Computed values

monoclinic Cs3GaAs2 in C2/c, monoclinic by PBEsol+D3(BJ) (remark: doubtful) => hole mass (harmonic mean over directions) 1.260 m_e
monoclinic V2OH2F2 in C2/c, monoclinic by HISS (remark: doubtful) => hole mass (harmonic mean over directions) 5.253 m_e